Calculated properties

r2SCAN+rVV10 gives pyridine adsorbed on β-Si3N4(0001) with 6.0 NH2 and 6.0 NH per nm² (non-dissociative adsorption, θ = 0.67 nm⁻²) a Bader charge on the adsorbate (net, positive for electron loss) of 0.00 e and a vacuum level shift ΔE_vac due to adsorption of -0.20 eV.
rev-vdW-DF2 predicts that adsorbed cyclo[CH2CH2CH2CHCH2CH2CHCH] on the Si-terminated IrSi(011) surface (axes b < a < c) has a Bader charge on the adsorbate (net) of -1.24 e, a ΔΦ_ads at an area of 1.57 nm² per adsorbate of -0.43 eV and a highest harmonic vibrational frequency of the adsorbate of 2957 cm⁻¹.
r2SCAN+rVV10 predicts that Hf(OEt)4 adsorbed on 4H-SiC(0001), with one OH on each top Si atom (coverage 0.56 per nm², intact) (remark: an idealized termination; at best metastable, as a reacted form is lower in r2SCAN+rVV10) has a Bader charge on the adsorbate (net, positive for electron loss) of 0.08 e and a vacuum level shift ΔE_vac due to adsorption of -0.06 eV.
rev-vdW-DF2 gives Mo(OH) adsorbed on the Si-terminated Mo3Si(110) surface a Bader charge on the adsorbate (net) of 0.22 e, a ΔΦ_ads at an area of 1.35 nm² per adsorbate of -0.08 eV and a highest harmonic vibrational frequency of the adsorbate of 3695 cm⁻¹.
rev-vdW-DF2 predicts that AlCl2 adsorbed on the Al-terminated Al3Ta(110) surface has a Bader charge on the adsorbate (net) of -0.42 e, a ΔΦ_ads at an area of 1.4 nm² per adsorbate of 0.29 eV and a highest harmonic vibrational frequency of the adsorbate of 461 cm⁻¹.
rev-vdW-DF2 predicts that Mo(NH2)Br4* on the Mo/N-terminated β-Mo2N(001) surface has a Bader charge on the adsorbate (net) of -1.18 e, a ΔΦ_ads at an area of 1.08 nm² per adsorbate of 1.10 eV and a highest harmonic vibrational frequency of the adsorbate of 3398 cm⁻¹.
rev-vdW-DF2 predicts that C2 adsorbed on tetragonal MoSi2(110) with mixed Mo/Si termination has a Bader charge on the adsorbate (net) of -1.86 e, a ΔΦ_ads at an area of 1.25 nm² per adsorbate of 0.24 eV and a highest harmonic vibrational frequency of the adsorbate of 1351 cm⁻¹.
r2SCAN+rVV10 gives pyrrole adsorbed on bare Mo(110) (coverage 0.89 per nm², intact) a Bader charge on the adsorbate (net, positive for electron loss) of -1.02 e and a change in surface work function due to the adsorbate of -0.95 eV.
r2SCAN+rVV10 predicts that SiMe2Cl2 adsorbed on bare NiSi(010), in the setting Pnma, whose b is the shortest axis (coverage 0.89 per nm², intact) (remark: the thin slab distorts; the surface is metastable, as it has a lower form; at best metastable, as a reacted form is lower in r2SCAN+rVV10) has a Bader charge on the adsorbate (net, positive for electron loss) of 0.00 e and a change in surface work function due to the adsorbate of -1.19 eV.
r2SCAN+rVV10 predicts that RuCp2 adsorbed on fluorinated monoclinic ZrO2(-111), with 18.0 F per nm² (non-dissociative adsorption, θ = 0.75 nm⁻²) (remark: the surface is metastable, as it has a lower form; a bond of the surface opens) has a Bader charge on the adsorbate (net, positive for electron loss) of 0.38 e and a vacuum level shift ΔE_vac due to adsorption of -2.42 eV.
r2SCAN+rVV10 predicts that hexafluorobutadiene adsorbed on Si(100)-(2×1), with one OH and one H on each dimer, and every OH on the same side of the row (non-dissociative adsorption, θ = 0.85 nm⁻²) (remark: at best metastable, as a reacted form is lower in r2SCAN+rVV10) has a Bader charge on the adsorbate (net, positive for electron loss) of -0.03 e and a vacuum level shift ΔE_vac due to adsorption of -0.01 eV.
rev-vdW-DF2 predicts that Ru(C6H6)/RuSi(110) (CsCl-type, Ru/Si-terminated) has a Bader charge on the adsorbate (net) of -0.08 e, a ΔΦ_ads at an area of 0.97 nm² per adsorbate of -1.01 eV and a highest harmonic vibrational frequency of the adsorbate of 3105 cm⁻¹.
r2SCAN+rVV10 gives BF3 on a distorted clean cubic TaN(100) surface (non-dissociative adsorption, θ = 0.65 nm⁻²) (remark: the thin slab distorts; the surface is metastable, as it has a lower form) a Bader charge on the adsorbate (net, positive for electron loss) of -0.06 e and a change in surface work function due to the adsorbate of 0.46 eV.
r2SCAN+rVV10 predicts that SiH4 adsorbed on the clean β-Ga2O3(010) surface (non-dissociative adsorption, θ = 0.73 nm⁻²) (remark: partly dissociated, with a bond stretched by over 18%; the surface is metastable, as it has a lower form; at best metastable, as a reacted form is lower in r2SCAN+rVV10) has a Bader charge on the adsorbate (net, positive for electron loss) of 0.51 e and a vacuum level shift ΔE_vac due to adsorption of 0.18 eV.
rev-vdW-DF2 gives SiFCH3 adsorbed on W(110) a Bader charge on the adsorbate (net) of -0.34 e, a ΔΦ_ads at an area of 1.14 nm² per adsorbate of -0.19 eV and a highest harmonic vibrational frequency of the adsorbate of 3030 cm⁻¹.
rev-vdW-DF2 predicts that Co/Si-terminated CoSi(100) with adsorbed SiClN(CH3)2 has a Bader charge on the adsorbate (net) of -0.10 e, a ΔΦ_ads at an area of 1.17 nm² per adsorbate of -0.54 eV and a highest harmonic vibrational frequency of the adsorbate of 3025 cm⁻¹.
r2SCAN+rVV10 gives CH2 adsorbed on fluorinated monoclinic HfO2(-111), with 18.3 F per nm² (coverage 0.76 per nm², intact) (remark: the surface is metastable, as it has a lower form; a bond of the surface opens) a Bader charge on the adsorbate (net, positive for electron loss) of 0.13 e, a vacuum level shift ΔE_vac due to adsorption of -0.25 eV and an absolute Hirshfeld spin moment of the adsorbate of 0.00 Bohr magnetons.
rev-vdW-DF2 predicts that PF adsorbed on Al/Co-terminated CoAl(110) has a Bader charge on the adsorbate (net) of -0.63 e, a ΔΦ_ads at an area of 0.91 nm² per adsorbate of 0.11 eV and a highest harmonic vibrational frequency of the adsorbate of 790 cm⁻¹.
r2SCAN+rVV10 predicts that AlMeCl2 adsorbed on bare Ir(111) (non-dissociative adsorption, θ = 0.98 nm⁻²) has a Bader charge on the adsorbate (net, positive for electron loss) of 0.61 e and a change in surface work function due to the adsorbate of -0.03 eV.
rev-vdW-DF2 gives Ti(CH3NCH2)(N(CH3)2)3 adsorbed on Si-terminated C54-TiSi2(111) a Bader charge on the adsorbate (net) of -1.19 e, a ΔΦ_ads at an area of 1.82 nm² per adsorbate of -1.03 eV and a highest harmonic vibrational frequency of the adsorbate of 3028 cm⁻¹.
rev-vdW-DF2 gives the CH3C(O)O/Rh(211) adsorption system a Bader charge on the adsorbate (net) of -0.51 e, a ΔΦ_ads at an area of 1.07 nm² per adsorbate of -0.46 eV and a highest harmonic vibrational frequency of the adsorbate of 3072 cm⁻¹.
rev-vdW-DF2 gives Al/Rh-terminated RhAl(110) with adsorbed CCCHCC a Bader charge on the adsorbate (net) of -1.75 e, a ΔΦ_ads at an area of 1.01 nm² per adsorbate of -0.24 eV and a highest harmonic vibrational frequency of the adsorbate of 3062 cm⁻¹.
rev-vdW-DF2 gives COOH adsorbed on the Si-terminated NbSi2(10-12) surface a Bader charge on the adsorbate (net) of -0.88 e, a ΔΦ_ads at an area of 1.53 nm² per adsorbate of -0.02 eV and a highest harmonic vibrational frequency of the adsorbate of 3508 cm⁻¹.
r2SCAN+rVV10 predicts that NH3 on pristine hexagonal wurtzite ZnO(10-10) (non-dissociative adsorption, θ = 0.75 nm⁻²) has a Bader charge on the adsorbate (net, positive for electron loss) of 0.12 e and a vacuum level shift ΔE_vac due to adsorption of -0.67 eV.